{"compound": "bare W(110) versus amorphous Si3N4 with 4.3 F and 4.3 NH per nm²", "system": "initial uptake of tetrakis(dimethylamido)hafnium after the inhibitor (dimethylamino)trimethylsilane (100 Pa; a full layer wherever it stays), P_prec = 10 Pa", "method": "transition-state theory on optB88-vdW//r²SCAN+rVV10 (no better than guessing on published processes)", "remark": "r2SCAN+rVV10 missed its lab check on sticking probabilities; first steps on ideal surfaces, not a film's selectivity; one patch of a glass that a learned potential made; the limits are for a further step that takes 1 s or no time; the slab has a lower form; this approach missed its lab check on selectivity; uptake on W(110) may be too high", "lower limit of log10 of the uptake rate on W(110) over that on fluorinated Si3N4 (250 °C)": -10.8, "lower limit of log10 of the uptake rate on W(110) over that on fluorinated Si3N4 (350 °C)": -9.7, "upper limit of log10 of the uptake rate on W(110) over that on fluorinated Si3N4 (250 °C)": -9.0, "upper limit of log10 of the uptake rate on W(110) over that on fluorinated Si3N4 (350 °C)": -7.7}